Q: What does r2SCAN with spin-orbit coupling give for defect chalcopyrite CdIn2Te4?
A: The spin-orbit split-off energy Δ_SO (r2SCAN) is 0.802 eV, the spin splitting at the top of the valence band with the r2SCAN meta-GGA is 2 meV, the valence-band-edge Rashba constant calculated with r²SCAN is 0.20 eV Å, the spin splitting at the bottom of the conduction band with the r2SCAN meta-GGA is 2 meV and the Rashba parameter at the conduction band minimum (r2SCAN) is 0.22 eV Å.